First-principles data

Task: estimate the rVV10 result for ZrNb3S8 (space group P-3m1, #164).
Answer: electronic DOS in a window of about ±0.4 eV centered on the Fermi energy 0.545 states/eV per atom, modulus of rigidity (Hill average) 30.37 GPa, E_VRH 74.73 GPa, elastic stiffness coefficient c11 148.8 GPa, elastic stiffness coefficient c12 31.88 GPa and elastic stiffness coefficient c13 13.72 GPa

Q: What does DFT (LDA) give for anatase TiO2 (space group I41/amd, #141) (+1.6% [001] uniaxial strain, lateral dimensions fixed)?
A: The E_strained − E_unstrained is 1.755 meV per atom and the uniaxial normal stress (compression negative) is 3.189 GPa.